Computed values

According to HSE06 hybrid DFT, LaNbO6Sr2 [C2/m] has a calculated direct band gap of 4.951 eV. At the HSE06 hybrid DFT level, F3TlZn [Pm-3m] shows a calculated energy gap of 5.08 eV. At the r2SCAN meta-GGA level, KRb3Br4F4 [Amm2] shows a calculated energy gap of 2.49 eV. According to DFT-LDA, Pb5SSe2Te2 [R3m] has a calculated direct band gap of 0.253 eV.